crystal & space group & functional & perceptual lightness L* & CIE 1976 a* coordinate & b* value & CIE 1976 a,b chroma \\
\hline
Mg$_4$Rh$_2$GeSi & P-6m2 & r2SCAN & 80 & -4 & 4 & 5 \\